## InB₃Sb₂As₂ (Amm2, orthorhombic)
r2SCAN results
atomic volume: 19.5 Å³/atom

## NbAu2Ga (Cmmm)
HSE06 results
theoretical E_gap: 0.00 eV